Computed values

We ran VASP (PBEsol with hybrid band edges) on CdTe, doped with 10^20.2 cm⁻³ Na, grown at 700 °C with anion share 0.1 (remark: an upper limit) and found that its log10 of the holes per cm³ is 0.0000.

We ran VASP (PBEsol with hybrid band edges) on BAs co-doped with 10^19.51 cm⁻³ Be and 10^17 cm⁻³ O and grown at 800 °C with an anion share of 1 and found that its log10 of the holes per cm³ is 19.51, its log10 of the compensating charge per cm³ is 12.47 and its supersaturation is 2.67 eV.